1. SiI3 (R-3): r2SCAN+rVV10 shifted to the HSE06 gap refractive index at 589 nm (across c) 2.25, refractive index at 589 nm (along c) 2.04
2. Na3Bi2VSe6 (C2/m): r2SCAN+rVV10 shifted to the HSE06 gap refractive index at 589 nm (at 30° from a) 2.40, refractive index at 589 nm (nearly perpendicular to the ab plane) 2.66, refractive index at 589 nm (at 30° from b) 3.20
3. Cs2Ag2TiSe4 (C222): r2SCAN+rVV10 shifted to the HSE06 gap refractive index at 589 nm (along a) 2.57, refractive index at 589 nm (along b) 2.49, refractive index at 589 nm (along c) 2.54
4. La3BiTe3 (R-3): r2SCAN shifted to the HSE06 gap + spin-orbit coupling refractive index at 589 nm (across c) 3.65, refractive index at 589 nm (along c) 3.66
5. RbTlPuF6 (P-31c): r2SCAN shifted to the HSE06 gap refractive index at 589 nm (across c) 1.56, refractive index at 589 nm (along c) 1.54
6. C8H16CuN8Ni (P-1): r2SCAN+rVV10 shifted to the HSE06 gap refractive index at 589 nm (at 46° from c) 1.61, refractive index at 589 nm (at 23° from b) 1.71, refractive index at 589 nm (at 45° from c) 1.76
7. CaY2F8 (C2/m): r2SCAN shifted to the HSE06 gap refractive index at 589 nm (at 25° from c) 1.52, refractive index at 589 nm (at 11° from a) 1.54, refractive index at 589 nm (along b) 1.55
8. BaSrMgSbAs (Cmc21): r2SCAN+rVV10 shifted to the HSE06 gap refractive index at 589 nm (along a) 3.30, refractive index at 589 nm (along b) 3.75, refractive index at 589 nm (along c) 3.76
9. double perovskite LiPr2OsO6: r2SCAN shifted to the HSE06 gap refractive index at 589 nm (at 5° from c) 2.27, refractive index at 589 nm (at 37° from a) 2.31, refractive index at 589 nm (at 19° from b) 2.39
10. C2H9GaN2 (Cc): r2SCAN+rVV10 shifted to the HSE06 gap refractive index at 589 nm (at 20° from a) 1.64, refractive index at 589 nm (along b) 1.65, refractive index at 589 nm (at 16° from c) 1.66
11. SrSnSe2 (R-3m): r2SCAN+rVV10 shifted to the HSE06 gap refractive index at 589 nm (across c) 3.39, refractive index at 589 nm (along c) 3.26
12. KBPO4F (Cc): r2SCAN shifted to the HSE06 gap refractive index at 589 nm (at 20° from a) 1.51, refractive index at 589 nm (along b) 1.51, refractive index at 589 nm (at 19° from c) 1.53
13. Th2CBr3 (C2/m): r2SCAN+rVV10 shifted to the HSE06 gap refractive index at 589 nm (at 19° from a) 1.82, refractive index at 589 nm (along b) 2.22, refractive index at 589 nm (at 48° from c) 2.48
14. Fe2BP3O12 (P63/m): r2SCAN+U shifted to the HSE06 gap refractive index at 589 nm (across c) 1.77, refractive index at 589 nm (along c) 1.79
15. Na5TlSn3 (P21/c): r2SCAN shifted to the HSE06 gap refractive index at 589 nm (at 7° from c) 3.52, refractive index at 589 nm (along b) 3.51, refractive index at 589 nm (nearly perpendicular to the bc plane) 4.23
16. C7H6ClN5 (P21/c): r2SCAN+rVV10 shifted to the HSE06 gap refractive index at 589 nm (at 50° from a) 1.63, refractive index at 589 nm (along b) 1.89, refractive index at 589 nm (at 27° from c) 1.93
17. La3N2Cl3 (Cmcm): r2SCAN+rVV10 shifted to the HSE06 gap refractive index at 589 nm (along a) 2.30, refractive index at 589 nm (along b) 2.24, refractive index at 589 nm (along c) 2.40
18. LaCrTiO6 (P-31c): r2SCAN+U shifted to the HSE06 gap refractive index at 589 nm (across c) 3.03, refractive index at 589 nm (along c) 2.76
19. MoNF3 (P-1): r2SCAN+rVV10 shifted to the HSE06 gap refractive index at 589 nm (at 35° from a) 1.79, refractive index at 589 nm (at 48° from c) 2.06, refractive index at 589 nm (at 39° from b) 2.15
20. Er2B2O5Cl2 (Pbam): r2SCAN shifted to the HSE06 gap refractive index at 589 nm (along a) 1.66, refractive index at 589 nm (along b) 1.65, refractive index at 589 nm (along c) 1.69
21. Bi2NiMnO6 (R3): r2SCAN+U shifted to the HSE06 gap refractive index at 589 nm (across c) 2.87, refractive index at 589 nm (along c) 2.79
22. LiBiPt2O4 (P4/nmm): r2SCAN shifted to the HSE06 gap refractive index at 589 nm (across c) 3.64, refractive index at 589 nm (along c) 3.20
23. SrBiTaO6 (P-31c): r2SCAN shifted to the HSE06 gap refractive index at 589 nm (across c) 2.21, refractive index at 589 nm (along c) 1.95
24. LiHI (C2/m): r2SCAN+rVV10 shifted to the HSE06 gap refractive index at 589 nm (at 24° from c) 1.72, refractive index at 589 nm (along b) 1.74, refractive index at 589 nm (at 25° from a) 1.76